According to r2SCAN meta-GGA, trigonal OsAlBiO6 (P312) has a quadrupole coupling size (Al) of 0.711 MHz, a highest NQR line (Al) of 0.195 MHz, a field gradient Vzz (O) of 6.24 ×10²¹ V/m², a field gradient's asymmetry (O) of 0.74, a quadrupole coupling size (O) of 3.86 MHz and a highest NQR line (O) of 1.07 MHz.

According to r2SCAN meta-GGA, TaNb14Al (P4/mmm) has a quadrupole coupling size (Al) of 0.265 MHz and a highest NQR line (Al) of 0.079 MHz.